formula; symmetry; case; method; remark; result
(CH₃)₃CNH₂* → CH₃C(CH₂)(CH₃)NH₂* + H* on Ru(0001) precovered with 7.9 NH/nm²; -; 1.02 nm² cell; rev-vdW-DF2; "this method missed its lab check on clean surfaces' barriers; any barrier to entering the layer is left out"; energy of the transition state relative to the gas-phase reactant 0.02 eV
elementary step SiHCH₃* → CH₃* + SiH* over Mo/Si-terminated MoSi₂(110) (tetragonal phase); -; -; rev-vdW-DF2; -; "C-Si distance in the transition state (breaking bond) 2.39 Å; magnitude of the transition state's imaginary frequency (rigid slab) 226 cm-1; net Bader charge on the adsorbate in the transition state -0.41 e; zero-point correction to the forward barrier -0.01 eV"
reaction Pt(CH3)(Cp)* → Pt(CH3)* + (Cp)* on Pt(111); -; -; harmonic transition-state theory on rev-vdW-DF2; "this method missed its lab check on barriers; an adsorbate's ring lies on the surface, and has nearly left its metal; the saddle has no imaginary mode on a rigid slab"; "log10 of the forward rate constant in s⁻¹ (200 °C) 9.3; log10 of the forward rate constant in s⁻¹ (300 °C) 10.1; log10 of the forward rate constant in s⁻¹ (400 °C) 10.6"
amorphous Si:H at 10 at.% H concentration (cell composition H₁₂Si₁₀₈); -; reaction Si-Si + HBr → Si-Br + H-Si of one molecule with one Si-Si bond, at the bond with the lowest transition state found; r2SCAN on r2SCAN+rVV10 geometries; "barely checked against measurements; a learned potential made the glass; probably about 0.2 eV too low, to judge by coupled cluster on molecules; the molecule may have easier ways to react; the attacked bond doesn't fully break"; activation barrier (from the molecule's lowest state beside the bond) 0.30 eV
centrosymmetric tetragonal P42/nmc HfO₂ with Se on 1.56% of the anion positions; -; stress-free, Hf32O63Se cell; r2SCAN; "the same calculation in r2SCAN+rVV10 missed its lab check; the tetragonal cell is distorted, and is tetragonal only on average"; energy relative to the polar Pca21 phase 60.1 meV per formula unit
β-gallium oxide; C2/m, monoclinic; Ti_Ga–V_Ga pair, in its lowest form at each charge; HSE06; "the supercell may bias an open shell's anisotropy; not checked against measurements"; "change in formation energy at a hydrostatic volume change of -1.5% (charge 0) -62 meV; change in formation energy at a hydrostatic volume change of +1.5% (charge 0) 46 meV; change in formation energy at -2% biaxial strain in the (001) plane (charge 0) -323 meV; change in formation energy at +2% biaxial strain in the (001) plane (charge 0) 315 meV; change in formation energy at -1% strain under uniaxial stress along [100] (charge 0) -12 meV; change in formation energy at +1% strain under uniaxial stress along [100] (charge 0) 14 meV"
amorphous In-Ga-Zn oxide (In:Ga:Zn = 1:3:6); -; "O atom (of a hydroxyl; neighbours Zn at 1.94 Å (which has 5 O), In at 2.19 Å (4 O), Ga at 2.32 Å (5 O); H at 0.988 Å; 0.99 Å from the defect) at interstitial H (charge -1; as a hydroxyl; nearest metals Zn at 2.4 Å, Zn at 2.4 Å, Ga at 2.6 Å, In at 2.7 Å and Ga at 3.0 Å)"; r2SCAN ΔSCF; "a learned potential made the glass; metals trap two of the electrons, and in HSE06 such forms are almost never as stable as charge +1; includes a lasting rearrangement of the glass; without the cell's charged background, about 0.2 eV higher per unit of positive charge"; core-level O 1s binding-energy shift (relative to its element's mean in the defect-free film) 0.36 eV
Al₂SiO₅ (amorphous); -; reaction Al-O + HCl → Al-Cl + H-O of one molecule with one Al-O bond, at one 1.81 Å bond picked as typical, with the attacked Al bonded to 4 O, and the leaving O to 1 Si and 2 Al at angles of 112° and 122° to the bond; r2SCAN+rVV10; "a learned potential made the glass; other bonds change too"; "zero-point correction to the energy of the molecule beside the bond before it reacts (relative to the free gas and the empty glass) 0.06 eV; zero-point correction to the transition-state energy (relative to the free gas and the empty glass) 0.01 eV; zero-point correction to the reaction energy (from the free gas and the empty glass) 0.14 eV"